First-principles data

DFT (PBE) run on LuAuO2 [R-3m] finished: net magnetic moment = 0.00 μB/atom
r2SCAN meta-GGA run on silver trifluoride [Fd3̄m, no. 227] finished: net magnetic moment = 0.00 μB/atom
HSE06 hybrid DFT run on Cs₃(SO₄)F [P4̄3m, no. 215] finished: net magnetic moment = 0.00 μB/atom
r²SCAN+U run on Sr2FeO2(BO3) [P-421m] finished: net magnetic moment = 0.00 μB/atom
r²SCAN+U run on KNiAlF₆ [Imma, no. 74] finished: net magnetic moment = 0.00 μB/atom
r2SCAN meta-GGA run on GdReO₄Cl₂ [C2/m, no. 12] (remark: the magnetic order is undecided) finished: net magnetic moment = 0.88 μB/atom
r2SCAN meta-GGA run on NiCr₂S₂Cl₄ [P1̄, no. 2] (remark: the magnetic order is undecided) finished: net magnetic moment = 0.44 μB/atom
r2SCAN meta-GGA run on 2H-LiNbSe₂ [P6₃/mmc, no. 194] finished: net magnetic moment = 0.00 μB/atom
r2SCAN meta-GGA run on Ni₆SnTeSe [I4mm, no. 107] (remark: the magnetic order is undecided) finished: net magnetic moment = 0.03 μB/atom
r2SCAN meta-GGA run on FeAuO2 [R-3m] finished: net magnetic moment = 0.00 μB/atom
DFT (PBE) run on PrNi₂Ge₂ [I4/mmm, no. 139] (remark: 4f moments left out) finished: net magnetic moment = 0.00 μB/atom
r²SCAN+rVV10 run on K₄BeSb₂ [R3̄m, no. 166] finished: net magnetic moment = 0.00 μB/atom
r2SCAN meta-GGA run on LuCuSi [P6₃/mmc, no. 194] finished: net magnetic moment = 0.00 μB/atom
r²SCAN+U run on FeIn₂GaO₆ [P6̄m2, no. 187] finished: net magnetic moment = 0.00 μB/atom
r2SCAN meta-GGA run on Co2ZrGe [Fm-3m] finished: net magnetic moment = 0.50 μB/atom
DFT (PBE) run on CaMgAg₂ [Fm3̄m, no. 225] finished: net magnetic moment = 0.00 μB/atom